We ran DFT-r2SCAN on ScHfNb₂C₄ (R3m, no. 160) (remark: metallic, and in good metals electrons carry most of the heat) and found that its Pugh's ratio B/G is 1.33, its longitudinal wave speed c_L is 7.93 km s⁻¹, its v_t is 4.86 km s⁻¹, its v_m is 5.37 km s⁻¹, its Debye characteristic temperature is 701 K and its theoretical minimum κ_L is 1.9 W/m·K. We ran DFT-r2SCAN on HfRuPt₂ (P4/mmm, no. 123) (remark: metallic, and in good metals electrons carry most of the heat) and found that its Pugh's ratio B/G is 1.80, its longitudinal wave speed c_L is 5.01 km s⁻¹, its v_t is 2.83 km s⁻¹, its v_m is 3.15 km s⁻¹, its Debye characteristic temperature is 375 K and its theoretical minimum κ_L is 0.95 W/m·K. We ran r2SCAN+rVV10 on Ba₅PI₅ (C2/m, no. 12) (remark: metallic, and in good metals electrons carry most of the heat) and found that its Pugh's ratio B/G is 1.98, its longitudinal wave speed c_L is 2.83 km s⁻¹, its v_t is 1.56 km s⁻¹, its v_m is 1.73 km s⁻¹, its Debye characteristic temperature is 147 K and its theoretical minimum κ_L is 0.27 W/m·K. We ran DFT-r2SCAN on ScZr₄Se₈ (R-3m, no. 166) (remark: metallic, and in good metals electrons carry most of the heat) and found that its Pugh's ratio B/G is 1.49, its longitudinal wave speed c_L is 4.43 km s⁻¹, its v_t is 2.64 km s⁻¹, its v_m is 2.92 km s⁻¹, its Debye characteristic temperature is 300 K and its theoretical minimum κ_L is 0.65 W/m·K.